When a C atom (in a molecule with no bond to the surface; bonded to 2 H and 2 C) of intact adsorbed Si(nPr)Cl3 on amorphous SiO2 with 4.1 OH groups/nm² (coverage 0.69 per nm²) is calculated with r²SCAN on r²SCAN+rVV10 geometries (remark: one small patch, and a learned potential made the glass; the surface is metastable, as it has a lower form), the Bader charge of C (ground state) is 0.06 e, the Bader charge of C (with the core hole, counting its charge) is -1.07 e and the adsorbate's gain of Bader electrons with the core hole (which overstates the charge transfer) is 0.05.